First-principles data

compound & system & functional & excitation energy from the lowest to the next electron configuration found at 1.2 Å [eV] & excitation energy from the lowest to the next electron configuration found at 1.3 Å [eV] & excitation energy from the lowest to the next electron configuration found at 1.4 Å [eV] & excitation energy from the lowest to the next electron configuration found at 1.5 Å [eV] & excitation energy from the lowest to the next electron configuration found at 1.6 Å [eV] & excitation energy from the lowest to the next electron configuration found at 1.8 Å [eV] \\
\hline
isolated neutral Ne–Zr diatomic system & lowest electronic state found & scalar-relativistic r2SCAN & 0.78 & 0.79 & 0.55 & 0.20 & 0.14 & 0.16 \\